DFT results

[HISS] In4AlP2Sb3 in Cm, (010) surface, 4.4 Å film: theoretical minimum vertical band gap = 2.211 eV
[r2SCAN+SOC] TlInF3 (1 1 0) surface in C2/m, 12.5 Å slab (remark: doubtful: it includes the strain energy of another functional's geometry): surface energy per unit area = 0.25 J/m²
[r²SCAN] KPtF6 in R-3, (11-20) surface, 3.7 Å film: mean nearest-neighbor separation = 1.998 angstrom, z_max − z_min of the slab's atomic positions = 2.675 angstrom, shortest nearest-neighbor distance = 1.904 angstrom
[r²SCAN] GaAl3As2Sb2 in Pm: bulk modulus K = 64 GPa
[vdW-DF-C09] Sr4InAu3N4 in I4mm (remark: doubtful: it includes the strain energy of another functional's geometry): SrInN–SrAuN mixing energy (P4/nmm endmembers as reference) = -28.66 meV/atom
[HISS] Sc2TeSe in P-6m2: theoretical bandgap = 0.00 eV
[rev-vdW-DF2] Cd3Zn5S5Se3 in P1, neutral sulfur on the selenium site (next to 3 Cd and 1 Zn), vs. pure elements, 32 atoms/cell (remark: doubtful: it includes the strain energy of another functional's geometry): formation energy = -0.53 eV
[MEAM (force field)] CoCu6 (0001) surface in R-3m, 14.4 Å slab: surface energy per unit area = 1.18 J/m²